DFT results

We ran r²SCAN+rVV10 on the band of the bend of CH bonded to two C and Hf (mixed with the C-C stretch of CH bonded to two C and Hf; the highest in wavenumber of 5 such; 4 modes per cell) at the reacting site after the step O-Hf(C5H5)2Cl* + H2O → O-Hf(C5H5)2(OH)* + HCl (earlier: HfCp2Cl2 binds at O-H and loses Cl as HCl) on α-cristobalite SiO2(101) with 4.9 single silanols per nm² (1.6 nm² cell) (remark: such values missed their lab check in r2SCAN+rVV10; the product may have lower forms) and found that its minimum harmonic wavenumber among the band's modes is 1464 1/cm and its harmonic wavenumber of the highest mode in the band is 1475 1/cm. When the band of the Si-N stretch of NH2 bonded to Si (3 modes per cell) at the reacting site before the step N-H* + Hf(OMe)4 → N-Hf(OMe)3* + MeOH on β-Si3N4(0001) with 6.0 NH2/nm² and 6.0 NH/nm² (1.5 nm² surface cell) is calculated with r²SCAN+rVV10 (remark: such values missed their lab check in r2SCAN+rVV10), the minimum harmonic wavenumber among the band's modes is 825 1/cm, the harmonic wavenumber of the highest mode in the band is 842 1/cm, the harmonic IR band position for out-of-plane polarization is 842 1/cm and the band position (harmonic, electric vector parallel to the surface) is 833 1/cm. When the band of the rock of CH3 bonded to O (4 modes per cell) at the reacting site after the step O-H* + SiPh(OMe)3 → O-SiPh(OMe)2* + MeOH on hydroxyl-covered (0001) face of alpha-Al2O3 with 15.3 bridged OH groups/nm² (1.4 nm² surface cell) is calculated with r²SCAN+rVV10 (remark: such values missed their lab check in r2SCAN+rVV10; the product may have lower forms), the minimum harmonic wavenumber among the band's modes is 1171 1/cm and the harmonic wavenumber of the highest mode in the band is 1208 1/cm. We ran r²SCAN+rVV10 on the band of the O-H stretch of OH bonded to two Hf (2 modes per cell) at the reacting site before the step O-H* + MoO2Cl2 → O-MoO2Cl* + HCl on amorphous HfO2 surface with 6.7 OH groups per nm² (1.2 nm² surface cell) (remark: such values missed their lab check in r2SCAN+rVV10; one small patch, and a learned potential made the glass) and found that its minimum harmonic wavenumber among the band's modes is 3807 1/cm and its harmonic wavenumber of the highest mode in the band is 3816 1/cm. When the band of the umbrella of CH3 bonded to N (mixed with the antisymmetric deformation of CH3 bonded to N; 7 modes per cell) at the reacting site after the step Ti(NMe2)4 → Ti(NMe2)3* + NMe2* on clean (0001) surface of ruthenium (1.0 nm² surface cell) is calculated with r²SCAN+rVV10 (remark: such values missed their lab check in r2SCAN+rVV10; the product may have lower forms), the minimum harmonic wavenumber among the band's modes is 1398 1/cm and the harmonic wavenumber of the highest mode in the band is 1438 1/cm.